{"compound": "AuAl2", "space_group": "Fm-3m", "system": "suspended (111)-oriented film, 0.35 nm in thickness,, 3-atomic-layer slab, both surfaces Al-terminated, unrelaxed spacing of 0.87 Å to the subsurface Au layer, T = 300 K, transport along [1-21]", "method": "DFT-r2SCAN", "remark": "not checked against measurements", "ballistic electrical conductance per unit transverse length [G₀/nm]": 4.43, "ballistic conductance per unit cross-sectional area [×10¹⁵ S/m²]": 0.991, "ballistic conductance per unit area relative to bulk": 1.34, "σ/σ_bulk in the constant relaxation time approximation with τ = τ_bulk": 1.35}
{"compound": "In-Zn-O in the amorphous phase (In:Zn at. ratio 1:1)", "system": "O atom (bonded to 3 In and 1 Zn; 2.86 Å from the defect) at interstitial H (charge +1; as a hydroxyl; nearest metals Zn at 2.3 Å, Zn at 2.3 Å, Zn at 2.6 Å, Zn at 2.9 Å and In at 3.0 Å)", "method": "DFT-r2SCAN", "remark": "such values missed their lab check; a learned potential made the glass", "NQCC C_Q for ¹⁷O [MHz]": 2.27, "quadrupolar asymmetry parameter η_Q": 0.64}
{"compound": "solid Fe(C15H19O)(C5H5) (C15H19O has SMILES c1c[cH-]c(OC2C3CC4CC(C3)CC2C4)c1)", "system": "molecular solid, space group: P21/c, formula units per primitive cell: 4", "method": "rev-vdW-DF2", "mean Fe-C bond length [angstrom]": 2.041, "shortest intermolecular C···H distance [angstrom]": 2.61, "shortest intermolecular d(H···H) [angstrom]": 2.07, "shortest intermolecular O···H distance [angstrom]": 2.46, "shortest intermolecular Fe···C distance [angstrom]": 4.39}
{"compound": "GaP", "space_group": "F-43m", "system": "Sb on Ga's site at the coherent twin boundary on (111), a rotation twin, charge 0, relative to its site in the bulk", "method": "HSE06 on r2SCAN geometries (VASP)", "remark": "not checked against measurements", "segregation energy E_seg (negative if favourable) in locally hexagonal stacking, 1.2 Å from the fault centre on the anion-face side [eV]": -0.059, "segregation energy in a cubic-stacked layer 2.0 Å from the fault centre towards the cation face [eV]": -0.195}
{"compound": "C-substituted 2H-MoS2 (P63/mmc, 2.08% of S replaced, N_C = 7.7×10²⁰ cm⁻³)", "system": "bulk layered structure, periodically repeated neutral impurities, r2SCAN+rVV10 lattice of the pure host, spin-orbit coupling not included", "method": "TASK on r2SCAN+rVV10 geometries", "remark": "not checked against measurements", "change in CBM energy due to doping, with the host atom cores as reference [eV]": 0.062, "unfolded spectral weight of the conduction band minimum [%]": 90, "projection of the CBM state onto C [%]": 0.3}
{"compound": "an N vacancy with added H near the interface of Si3N4 on the polar faces of Al0.25Ga0.75N", "system": "1.4 Å into the amorphous Si3N4 from interface 2, the N face, (000-1), of Al0.25Ga0.75N against Si3N4", "method": "TASK", "remark": "one site in one model; the passivant doesn't stay bonded at the defect; its depth differs with its charge; the same calculation in HSE06 missed its lab check", "ε(+2/0) − E_VBM, Al0.25Ga0.75N [eV]": 2.42}
{"compound": "gaseous Sb(OH)3", "system": "name: trihydroxoantimony", "method": "binary-encounter-Bethe (BEB) theory on G0W0 levels//ωB97X-D3(BJ)", "remark": "not checked against measurements", "electron-impact total ionization cross section (TICS) at 100 eV [Å²]": 9.97, "electron-impact total ionization cross section (TICS) at 200 eV [Å²]": 8.25, "electron-impact total ionization cross section (TICS) at 500 eV [Å²]": 5.01, "electron-impact total ionization cross section (TICS) at 1000 eV [Å²]": 3.08}
{"compound": "amorphous In-Ga-Zn oxide (In:Ga:Zn = 5:1:6)", "system": "In atom (neighbours O at 2.04, 2.09, 2.14, 2.16 and 2.29 Å; nearest metal In at 3.07 Å; 2.15 Å from the defect) at an O vacancy (charge +2; the missing O was bonded to 3 In; nearest metals In at 2.1 Å, In at 2.3 Å, In at 2.4 Å, In at 3.0 Å and In at 3.2 Å)", "method": "r2SCAN ΔSCF", "remark": "not checked against measurements; a learned potential made the glass; without the cell's charged background, about 0.2 eV higher per unit of positive charge", "E_B(In 3d) − ⟨E_B(In 3d, defect-free film)⟩ [eV]": 0.18}
{"compound": "monoclinic HfO2", "system": "Ta-Ca pair (TaHf–CaHf), charge 0, spin 1/2, about C1 symmetry, nucleus: Hf with 7 O at 2.04 to 2.26 Å, 3.98 Å from the atom with the most spin", "method": "DD-PBE0 on HSE06 geometries", "remark": "this charge is never the stable one", "atomic spin population (Voronoi partitioning) [electrons]": 0.006}
{"compound": "α-cristobalite SiO2(101) with 4.9 single silanols per nm²", "system": "reaction O-H* + SiF4 → O-SiF3* + HF (first ligand exchange), 1.63 nm² cell", "method": "r2SCAN+rVV10", "computed electronic gap of the thin slab model with its surface states prior to the reaction step [eV]": 6.71, "computed thin-slab band gap including surface states at the transition state [eV]": 6.62, "computed thin-slab band gap with surface states for the product surface after any gaseous product has desorbed [eV]": 6.51}
{"compound": "amorphous Si3N4 with surface densities of 4.3 F per nm² and 4.3 NH per nm²", "system": "C atom (in CO; bonded to O, and to N and Si of the surface) of reacted CO (inserted into a surface Si-N bond), areal coverage of 0.86 per square nanometer", "method": "PBEsol ΔSCF on r2SCAN+rVV10 geometries", "remark": "its lab check passed, but had no case like this; one small patch, and a learned potential made the glass; the surface is metastable, as it has a lower form; other products may be lower; less sure, as electrons probably drifted into a level that the hole pulls down", "BE(C 1s) relative to E_vac of the surface prior to adsorption (single-line experimental calibration) [eV]": 291.80}
{"compound": "zinc-blende InP", "space_group": "F-43m", "system": "P self-interstitial (P_{i}), C2-symmetric defect with net charge -1", "method": "DFT-r2SCAN", "remark": "may depend on the cell's size and k-points", "bond length r(P–P) in the defect center [angstrom]": 2.174, "net spin magnetic moment [Bohr magnetons]": 0}
{"compound": "4H-SiC", "system": "vacancy-Al pair (VC–AlSi), hk configuration, C(h) and Si(k) sites, total magnetic moment 1 μ_B for q = 0 and 0 μ_B for q = -1", "method": "HISS", "remark": "the spin is unsure; such barriers missed their lab check, and real ones can be far lower", "classical electron-capture energy barrier from the crossing of the configuration-coordinate curves, initial charge 0 [eV]": 0.08, "Marcus barrier for electron capture in charge state 0 [eV]": 0.03, "nonradiative hole capture barrier in the Marcus approximation, charge state -1 before capture [eV]": 2.11}
{"compound": "Ge(100)-(2×1) with every dimer capped by one OH and one H, the OH groups aligned on one side of the row", "system": "Ti atom (in C9H21O3Ti; bonded to 3 O, and to O of the surface) of the adsorbed product of the step O-H* + Ti(OiPr)4 → O-Ti(OiPr)3* + iPrOH, areal coverage of 0.78 per square nanometer", "method": "PBEsol ΔSCF on r2SCAN+rVV10 geometries", "remark": "not checked against measurements; the product may have lower forms; less sure, as electrons probably drifted into a level that the hole pulls down; less sure for a transition metal in a compound", "core-level Ti 2p3/2 binding-energy shift (relative to Ti bonded to 4 O in gaseous Ti(OiPr)4) [eV]": -0.80}
{"compound": "(-111) surface of monoclinic ZrO2, hydroxylated with 4.5 bridging OH per nm²", "system": "reaction O-Zr(NEt2)3* + H2O → O-Zr(NEt2)2(OH)* + HNEt2 (co-reactant's ligand exchange; following O-H* + Zr(NEt2)4 → O-Zr(NEt2)3* + HNEt2; the grafted Zr is bonded to two O of the surface), A_cell = 1.33 nm²", "method": "r2SCAN+rVV10", "remark": "other bonds change too", "ZPE contribution to ΔE_rxn (separated products relative to separated reactants) [eV]": 0.12}
{"compound": "H-passivated Si(111) (one H per top Si) after 5.2 per nm² of H-to-Cl exchange", "system": "one impact of a neutral 25 eV Ar atom, incident along the surface normal, aim point 0.1 Å from the topmost Si, trajectory 0.10 Å from H (1.5 Å above the top) and 0.10 Å from a top Si, T = 0 K, depth measured down from the topmost host atom (negative above)", "method": "r2SCAN molecular dynamics", "remark": "one trajectory, not a mean", "projectile kinetic energy E_k at time 35.1 fs [eV]": 8.64, "projectile kinetic energy E_k at time 46.5 fs [eV]": 3.78, "projectile kinetic energy E_k at time 110 fs [eV]": 0.01, "projectile kinetic energy E_k at time 193.6 fs [eV]": 0.34, "projectile kinetic energy E_k at time 268.4 fs [eV]": 2.20, "projectile kinetic energy E_k at time 308 fs [eV]": 2.23}
{"compound": "Y-doped antipolar orthorhombic Pbca ZrO2 with 12.5% Y on the cation sites and 3.12% charge-compensating O vacancies on the O sites", "system": "polar-phase (001) in-plane lattice, ε_∥ = -2%, this phase in its lowest-energy epitaxial orientation, single quasirandom Zr28Y4O62 supercell", "method": "DFT (LDA)", "remark": "not checked against measurements", "computed E_g (counting any defect levels) [eV]": 3.7}
{"compound": "the reaction MoO2(acac)2* → MoO(acac)2* + O* on Mo(110) precovered with 4.6 O per nm²", "system": "1.75 nm² cell, acac: acetylacetonate", "method": "RPBE//rev-vdW-DF2", "remark": "the barrier may be too high, as the path starts above the reactants' lowest state; the saddle has no imaginary mode on a rigid slab", "barrier height from the adsorbed reactant to the transition state [eV]": 0.62, "transition-state level on the energy profile, with the gas-phase reactant as zero [eV]": -1.39}
{"compound": "gaseous ZnCl2(OMe2)", "system": "name: dichloro(dimethyl ether)zinc", "method": "binary-encounter-Bethe (BEB) theory on G0W0 levels//ωB97X-D3(BJ)", "remark": "not checked against measurements", "electron-impact total ionization cross section (TICS) at 100 eV [Å²]": 16.4, "electron-impact total ionization cross section (TICS) at 200 eV [Å²]": 13.6, "electron-impact total ionization cross section (TICS) at 500 eV [Å²]": 8.48, "electron-impact total ionization cross section (TICS) at 1000 eV [Å²]": 5.31}
{"compound": "In-Zn-O in the amorphous phase (In:Zn at. ratio 2:1)", "system": "O atom (bonded to 3 In and 1 Zn; 2.58 Å from the defect) at an O vacancy holding one H (charge -1; as H on metal; the missing O was bonded to 3 In; nearest metals In at 1.9 Å, In at 2.0 Å, In at 2.7 Å, Zn at 3.0 Å and Zn at 3.1 Å)", "method": "LAK on r2SCAN geometries", "remark": "such values missed their lab check; a learned potential made the glass; it may ionize in a larger cell; metals trap two of the electrons, and in HSE06 such forms are almost never as stable as charge +1", "NQCC C_Q for ¹⁷O [MHz]": 2.28}
{"compound": "free-standing rutile (P42/mnm) GeO2(100) slab with 6 cation layers", "system": "(2×2) surface cell of 51 Å², 3 HF adsorbed per side", "method": "LDA on r2SCAN+rVV10 geometries", "remark": "not checked against measurements; sensitive to the arrangement of H", "abs. face-to-face vacuum-level offset [eV]": 0.53}
{"compound": "reaction Si3H8* → SiH3SiH2* + SiH3* on Si-terminated tetragonal WSi2(112) precovered with 14.5 Si per nm²", "system": "slab cell with a surface area of 1.24 nm²", "method": "rev-vdW-DF2", "remark": "the layer rearranges into a lower form than its reference; the search may have missed a lower arrangement of the layer", "breaking Si–Si bond length in the transition state [angstrom]": 2.54, "abs(ν_imag) at the TS, rigid slab [1/cm]": 153, "Bader charge on the adsorbate in the transition state (net) [e]": 0.04, "ZPVE correction to the forward barrier height [eV]": -0.02}
{"compound": "In-Zn-O in the amorphous phase (In:Zn at. ratio 1:5)", "system": "Zn atom (bonded to 5 O; 3.96 Å from the defect) at an O vacancy (charge +2; the missing O was bonded to 4 Zn; nearest metals Zn at 1.9 Å, Zn at 2.0 Å, Zn at 2.1 Å, Zn at 2.9 Å and Zn at 3.3 Å)", "method": "LAK on r2SCAN geometries", "remark": "such values missed their lab check; a learned potential made the glass", "⁶⁷Zn quadrupolar coupling constant C_Q [MHz]": 14.2}
{"compound": "SiO2 on the polar faces of 4H-SiC", "system": "O atom (bonded to 3 Si at 1.82 to 1.90 Å; 2.6 Å from the defect's centre; 0.4 Å into the 4H-SiC from the interface at the C face (000-1) of 4H-SiC) at a Si vacancy (charge +2; 1.4 Å into the 4H-SiC from the interface at the C face (000-1) of 4H-SiC) in a stack", "method": "r2SCAN ΔSCF on HSE06 geometries", "remark": "atoms' shifts narrowly missed their lab check; one small model of the interface; atoms move off their sites; includes this model's interface dipole", "O 1s core-electron binding energy shift (ΔCEBE), zeroed at the interior average of the amorphous SiO2 film without the defect [eV]": 2.00}